Calculated properties

Calculations on Zr2Sn4S5ClSe6 [Cm] (far pair) with r²SCAN+D3(BJ) yield a shortest Cl–Cl distance of 7.227 Å.

Calculations on Si15Cl [Cm] (far pair) with PBEsol yield a shortest Cl–Cl distance of 2.953 Å.